Q: What does r²SCAN+rVV10 give for C₁₀N₂SeF₆ [P2₁]?
A: The volume is 12.0 A^3/atom.